| Compound | Symmetry | Case | Method | Remark | Result |
|---|---|---|---|---|---|
| α-AlF3(11-20) | - | reaction Al(HCOO)2* + F* → Al vacancy + AlF(HCOO)2(g) at a top Al atom (originally bonded to 5 F), 1.39 nm² slab cell | rev-vdW-DF2//r2SCAN+rVV10 | not checked against measurements | ΔE_des of the etch product 5.16 eV |
| O vacancy near the amorphous ZrO2/amorphous SiO2 interface | - | at a depth of 5.7 Å in amorphous ZrO2 from interface 2, 3-fold coordinated by Zr | DFT-r2SCAN | one site in one model; the same calculation in HSE06 missed its lab check | U_eff = E(q+1) + E(q−1) − 2E(q) at q = 0 0.96 eV; U_eff = E(q+1) + E(q−1) − 2E(q) at q = -1 0.15 eV |
| the aqueous cleavage of the Al-O bond of AlCl2(H2O)-OAl(OH)2(H2O) (a cluster model of Al2O3) by H2O2 (keeping its O-O bond) | - | 3 further explicit waters, etchant at 1 mol/L, a path on which the metal first binds the new group | r2SCAN-D4/SMD//B3LYP-D4 | this method missed its lab check; the change with temperature is unreliable; the metal has fewer neighbors than in many solids, so may react far more easily than its film; the metal may hold too few waters; ωB97M-V's barriers on metals are below measured ones; forms with a further bridge, which can be much lower, were left out | log10 of the pseudo-first-order Eyring rate constant per bond in s⁻¹ at 80 °C and 1 mol/L etchant 5.3 |
| amorphous In-Zn oxide (In:Zn = 1:2) | - | In atom (with a share of the trapped electrons; neighbours O at 2.10, 2.15 and 2.34 Å; nearest metal In at 2.91 Å; 3.73 Å from the defect) at interstitial H (charge -1; as a hydroxyl; nearest metals Zn at 2.4 Å, In at 2.5 Å, Zn at 2.6 Å, In at 2.7 Å and Zn at 2.7 Å) | HSE06 ΔSCF on r2SCAN geometries | not checked against measurements; a learned potential made the glass; it may ionize in a larger cell; metals trap two of the electrons, and in HSE06 such forms are almost never as stable as charge +1; without the cell's charged background, about 0.2 eV higher per unit of positive charge | In 3d BE shift vs. mean In BE of the defect-free film -0.38 eV |
| SiH2I2* → SiHI2* + H* on Si-terminated PtSi(011) (b < a < c) with 5.1 F nm⁻² preadsorbed | - | slab cell with a surface area of 1.58 nm² | harmonic transition-state theory on r2SCAN+rVV10//rev-vdW-DF2 | the same calculation in rev-vdW-DF2 missed its lab check on clean surfaces' barriers; any barrier to entering the layer is left out | log₁₀ of the reaction probability per gas-surface collision at 300 °C, without blocking by the layer -3.9 |
| amorphous SiO2 with 4.1 OH per nm² | - | reaction O-H* + O-Ga(OH)2* → (O)2Ga(OH)* + H2O (condensation; following O-H* + GaMe3 → O-GaMe2* + CH4 and then O-GaMe2* + H2O → O-GaMe(OH)* + CH4 and then O-GaMe(OH)* + H2O → O-Ga(OH)2* + CH4; the grafted Ga is bonded to one O and one OH of the surface), 1.45 nm² cell | HSE06-D3(BJ)//r2SCAN+rVV10 | one patch of a glass that a learned potential made | calculated electronic gap of the thin slab model with its surface states prior to the reaction step 7.00 eV; highest occupied orbital energy E_HOMO of the unreacted slab (vacuum level at zero) -8.57 eV; E_LUMO − E_vac of the slab before reaction -1.56 eV; calculated thin-slab band gap with surface states for the activated complex 7.27 eV; calculated thin-slab band gap including surface states after the reaction and removal of any gaseous product 7.04 eV; E_HOMO − E_vac of the slab after the reaction step with any gaseous product removed -8.97 eV |
| amorphous phase of In-Ga-Zn-O with 4:2:3 cation stoichiometry | - | O atom (neighbours Ga at 1.82 Å (which has 4 O), In at 2.06 Å (5 O), Zn at 2.11 Å (5 O)), pristine, quenched model 6, 1 eV broadening, energies calibrated against the measured ZnO peak | LAK with a full core hole on r2SCAN geometries | such values missed their lab check; a learned potential made the glass | photon energy at which the O K-edge absorption cross section first reaches 0.25 Mb 531.28 eV; centre of gravity of the oxygen K-edge X-ray absorption spectrum over 528–548 eV 538.56 eV; 1st peak energy in O K-XANES (of 4 peaks) 533.5 eV; O K-edge XAS peak position (peak 2 of 4) 535.4 eV; energy of the 3rd of 4 peaks in the O K-edge XAS spectrum 537.8 eV; position of the 4th of 4 absorption peaks at the O K edge 545.7 eV |
| gaseous Sb(OH) | - | name: hydroxoantimony | G0W0@ωB97X-D3(BJ)//ωB97X-D3(BJ) | not checked against measurements | binding energy of occupied level 7, counted from the highest, with levels of like energy grouped 14.4 eV; binding energy of occupied level 8, counted from the highest, with levels of like energy grouped 15.5 eV; binding energy of occupied level 9, counted from the highest, with levels of like energy grouped 17.6 eV; binding energy of occupied level 10, counted from the highest, with levels of like energy grouped 18.3 eV; binding energy of occupied level 11, counted from the highest, with levels of like energy grouped 30.5 eV |
| W(110)-(2×1) with 0.5 ML of O in threefold hollow sites | - | O atom (in CH3O; bonded to C, and to 3 W of the surface) of the adsorbed product of the step MeOH → OMe* + H* (MeOH dissociates at a bond to H), surface concentration Γ = 0.88 nm⁻² | r2SCAN ΔSCF on r2SCAN+rVV10 geometries | its lab check passed, but had no case like this; the product may have lower forms | E_B(O 1s) (E_F = 0, calibrated to one experimental line) 532.28 eV |
| elementary step HCOOH* → COOH* + H* on CH2CHCH2-covered Rh(211) with 2.8 preadsorbed CH2CHCH2 per nm² | - | slab cell with a surface area of 1.07 nm² | harmonic transition-state theory on rev-vdW-DF2 | this method missed its lab check on clean surfaces' barriers; the layer rearranges into a higher form than its reference, and a lower one may exist | log10(k_f/s⁻¹) at 200 °C 10.3; log10(k_f/s⁻¹) at 300 °C 10.7; log10(k_f/s⁻¹) at 400 °C 10.9; log10 of the reverse rate coefficient in s⁻¹ per surface site at 300 °C, for unit coverages of the reacting species 4.9 |
| pristine α-Al2O3(0001) | - | Cl atom (bonded to Nb, and to Al of the surface; one of 3 alike) of intact adsorbed NbCl5, surface concentration Γ = 0.73 nm⁻² | PBEsol ΔSCF on r2SCAN+rVV10 geometries | not checked against measurements; at best metastable, as a reacted form is lower | Cl 2p3/2 CLS relative to gas-phase NbCl5 (Cl bonded to Nb, averaged over 5 atoms) -1.20 eV |
| hydroxylated rutile SnO2(110) with 4.7 terminal OH and 4.7 μ-OH per nm² | - | reaction OH* + HCOOH → O2CH* + H2O (surface group's replacement), in-plane supercell area 1.29 nm² | ωB97M-V//r2SCAN+rVV10 | not checked against measurements; sensitive to the slab's thickness | barrier height referenced to the adsorbed state 1.13 eV; TS energy vs. separated reactants 0.42 eV; reverse reaction barrier relative to the adsorbed product state 1.13 eV |
| product complex for the gas-phase protonolysis reaction Hf(CH3O)3F + HF → Hf(CH3O)2F2 + CH3OH | - | total electron spin 0 | r2SCAN-D4//ωB97X-D3(BJ) | not checked against measurements | enthalpy change from the free reactants at 298 K -114.6 kJ mol⁻¹ |
| HZO (HfZrO4) | Pc | scandium–silicon complex (Sc_Hf–Si_Hf), polar orthorhombic phase, Hf and Zr in alternate (001) planes, charge 0, spin 1/2, about C1 symmetry, nucleus: Hf with 7 O at 2.10 to 2.23 Å, 3.63 Å from the atom with the most spin | DFT-HSE06 | a lower, rearranged state exists; the isotropic part lacks core polarization | principal component of A(¹⁷⁷Hf) with the smallest absolute value -6.91 MHz; principal component of A(¹⁷⁷Hf) with the second-largest magnitude -7.54 MHz; ¹⁷⁷Hf A-tensor eigenvalue of largest magnitude -7.81 MHz |
| fluorinated monoclinic HfO2(-111) with 18.3 × 10¹⁴ F atoms/cm² | - | one impact of a neutral 25 eV Xe atom, normal incidence at 0 K, aimed 0.1 Å off the highest Hf, the path missing an F 1.8 Å above the top by 0.54 Å and a top-level Hf by 0.10 Å | r2SCAN molecular dynamics | the total energy wasn't well conserved; one trajectory, not a mean | kinetic energy of the remaining atoms at the end of the simulation (426 fs) 6.82 eV; ΔE_pot at end of run (426 fs) 7.79 eV; dissipated energy E_diss from damping that mimics the surrounding solid (end of run, 426 fs) 9.76 eV |
| InAlP2 (P-4m2) with a substitutional Si concentration of 6.8×10²⁰/cm³ (6.25% of Al lattice sites) | - | ordered alloy phase, periodic dopants in the neutral charge state, undoped r2SCAN lattice vectors, spin-orbit effects omitted | TASK on r2SCAN geometries | not checked against measurements; the sampled k-points may miss some valleys | height of the Fermi level above the conduction band bottom in the undoped crystal with the same free-electron density and a uniform neutralising background 0.170 eV |